Calculated properties

Si(111) with one H bonded to every outermost Si atom, etch step (*Si)3SiF + HCl(g) → (*Si)2SiClF + *SiH (HCl breaking the Si-Si back bond), in-plane supercell area: 1.15 nm2 | HSE06-D3(BJ)//r2SCAN+rVV10 (remark: r2SCAN+rVV10 missed its lab check on barriers) | reaction barrier with respect to the adsorbed reactant 1.91 eV | energy of the TS referenced to the separated reactants 1.66 eV | energy barrier for the back reaction 1.80 eV
amorphous SiO₂ slab with an areal density of 4.1 OH per nm², etch step (*O)3SiF + HF(g) → (*O)2SiF2 + *OH (HF breaking the Si-O back bond), initial Si site coordination: 1 F at 1.58 Å + 3 O at 1.60/1.61/1.63 Å, A_cell = 1.45 nm² | HSE06-D3(BJ)//r2SCAN+rVV10 (remark: r2SCAN+rVV10 missed its lab check on barriers; one patch of a glass that a learned potential made; one site of one small amorphous model; the reference surface relaxed to a lower form; the surface is metastable, as it has a lower form) | reaction barrier with respect to the adsorbed reactant 1.31 eV | energy of the TS referenced to the separated reactants 0.90 eV | energy barrier for the back reaction 2.21 eV